Calculations on Pt2CuAl [P4/mmm] with DFT (LDA) yield an enthalpy of formation of -0.71 eV/atom.
With DFT (LDA), we obtain for TiFeMo [Imma] (remark: doubtful: it includes the strain energy of another functional's geometry) an enthalpy of formation of -0.15 eV/atom.